Computed values

## single Sb atom adsorbed on Mo(110)
transition-state theory on RPBE with r2SCAN+rVV10's prefactor results
remark: the same calculation in r2SCAN+rVV10 missed its lab check on barriers
rate per path of hopping in the easiest direction (25 °C): 1200 s⁻¹
rate per path of hopping in the easiest direction (100 °C): 87000 s⁻¹
rate per path of hopping in the easiest direction (250 °C): 1.1e+07 s⁻¹
rate per path of hopping in the easiest direction (400 °C): 1.6e+08 s⁻¹

## interstitial H in amorphous In-Ga oxide (In:Ga = 1:5), mean over sites
HISS results
remark: a learned potential made the glass; leaves out levels buried in the valence band, so may be too shallow
filled Kohn-Sham level of H relative to the conduction band minimum (charge -1): -3.56 eV

## Ge–H bond rupture by H2O attack on the Ge model cluster GeH(GeH3)2–H in liquid water, 3 further explicit waters, in pure water, direct path with no adduct
ωB97M-V/C-PCM//B3LYP-D4 results
remark: this method missed its lab check
Gibbs energy of the reactant complex relative to the separated reactants (25 °C): 34.6 kJ/mol
Gibbs energy of the transition state relative to the separated reactants (Ge-O forms, Ge-H breaks and 4 H transfers, 25 °C): 199.9 kJ/mol
Gibbs energy of the product complex relative to the separated reactants (25 °C): 34.5 kJ/mol

## adsorbed BHCl2 on Ni(111)
RPBE//rev-vdW-DF2 results
remark: the same calculation in rev-vdW-DF2 missed its lab check on binding energies
harmonic free energy of adsorption at 10 Pa (200 °C): 0.81 eV
harmonic free energy of adsorption at 10 Pa (300 °C): 1.07 eV
harmonic free energy of adsorption at 10 Pa (400 °C): 1.32 eV